Calculated properties

compound	symmetry	case	theory	remark	result
Pb3C2Ge	P3m1	at 1 GPa	PBEsol+SOC	-	density of states N(E) averaged over approximately E_F ± 0.4 eV 0.250 states/eV per atom
In3Ag5O4	Cmmm	-	DFT (PBEsol)	-	density of states N(E) averaged over approximately E_F ± 0.4 eV 0.174 states/eV per atom
Ge3Si5C4	Pm	-	DFT (PBE)	-	density of states N(E) averaged over approximately E_F ± 0.4 eV 0.179 states/eV per atom
RuO2	Pa-3	-	WC	-	density of states N(E) averaged over approximately E_F ± 0.4 eV 0.501 states/eV per atom
RuIr2TaO8	Cmm2	-	LAK	-	density of states N(E) averaged over approximately E_F ± 0.4 eV 0.270 states/eV per atom; near-E_F spin polarization 12.57 %; maximum local spin moment 1.121 μB
Ti3MoAl8	Imm2	-3% (001) biaxial strain	DFT (PBE)	-	density of states N(E) averaged over approximately E_F ± 0.4 eV 0.509 states/eV per atom
Ta2NbMoSe8	Imm2	+1.2% biaxial strain in the (010) plane	PBE+D3(BJ)	doubtful	density of states N(E) averaged over approximately E_F ± 0.4 eV 0.583 states/eV per atom
Hf3TaSi8	C222	on the lattice of Ti3TaSi8	DFT (PBE)	-	density of states N(E) averaged over approximately E_F ± 0.4 eV 0.212 states/eV per atom
Tl2Ba2CuO6	I4/mmm	-1.5% (100) biaxial strain	DFT (PBE)	doubtful	density of states N(E) averaged over approximately E_F ± 0.4 eV 0.128 states/eV per atom
Cu3S2Se	P-6m2	under uniaxial strain of -1.2% in the [0001] direction	DFT-LDA	-	density of states N(E) averaged over approximately E_F ± 0.4 eV 0.312 states/eV per atom; strain energy E_s 1.265 meV atom⁻¹; uniaxial normal stress (compression negative) -1.983 GPa
EuSrO2	P4/mmm	-	r2SCAN meta-GGA	-	density of states N(E) averaged over approximately E_F ± 0.4 eV 0.395 states/eV per atom; near-E_F spin polarization 82.71 %; maximum local spin moment 6.684 μB
W3Mo5N8	P3m1	+2.4% uniaxial strain along [0001]	r2SCAN meta-GGA	-	density of states N(E) averaged over approximately E_F ± 0.4 eV 0.363 states/eV per atom; strain energy E_s 11.52 meV atom⁻¹; uniaxial normal stress (compression negative) 15.38 GPa
NbMnB4	Pmmm	under uniaxial strain of -3% in the [010] direction	DFT (PBEsol)	-	density of states N(E) averaged over approximately E_F ± 0.4 eV 0.371 states/eV per atom; maximum local spin moment 1.810 μB; strain energy E_s 9.642 meV atom⁻¹; uniaxial normal stress (compression negative) -12.31 GPa
Sn3Si4Ge7	R3m	R3m order with 29% unlike pairs	DFT (PBEsol)	-	density of states N(E) averaged over approximately E_F ± 0.4 eV 0.092 states/eV per atom
Hf2NbTi3C6	C2/m	-	DFT (PBE)	-	density of states N(E) averaged over approximately E_F ± 0.4 eV 0.212 states/eV per atom
Hf2Zr4C3N3	C2/m	-	DFT (PBEsol)	-	density of states N(E) averaged over approximately E_F ± 0.4 eV 0.248 states/eV per atom
Sb3Al4P4As3	R3m	-	r2SCAN+D3(BJ)	-	density of states N(E) averaged over approximately E_F ± 0.4 eV 0.117 states/eV per atom
Ca3NiReSe7	I4mm	-	r2SCAN meta-GGA	-	density of states N(E) averaged over approximately E_F ± 0.4 eV 0.536 states/eV per atom
WAsI	Pm	-4.5% biaxial strain parallel to (001), zero out-of-plane strain	r2SCAN+D3(BJ)	-	density of states N(E) averaged over approximately E_F ± 0.4 eV 0.440 states/eV per atom; strain energy E_s 59.15 meV atom⁻¹; direction-averaged in-plane stress σ_ip (positive for tension) -9.709 GPa
Pd2TeSe3	P21	+0.8% (010) biaxial strain	DFT (PBE)	-	density of states N(E) averaged over approximately E_F ± 0.4 eV 0.551 states/eV per atom
VNbSe4	P21/c	FM spin arrangement	rev-vdW-DF2	-	density of states N(E) averaged over approximately E_F ± 0.4 eV 0.623 states/eV per atom; near-E_F spin polarization 23.20 %; maximum local spin moment 1.305 μB
TaW3S4Se4	P3m1	ε = -1.5% along [1-100], all other strain components zero	GFN1-xTB (tight binding)	-	density of states N(E) averaged over approximately E_F ± 0.4 eV 0.262 states/eV per atom; strain energy E_s 2.297 meV atom⁻¹; uniaxial normal stress (compression negative) -2.805 GPa
Ge5Si6C5	Cm	-	r2SCAN meta-GGA	-	density of states N(E) averaged over approximately E_F ± 0.4 eV 0.101 states/eV per atom
ZrTiSn2S8	P2/m	-	r2SCAN meta-GGA	-	density of states N(E) averaged over approximately E_F ± 0.4 eV 0.100 states/eV per atom